At the r²SCAN level, MgHf3Ir4 [R-3m] shows a theoretical energy gap including spin-orbit interaction of 0.00 eV.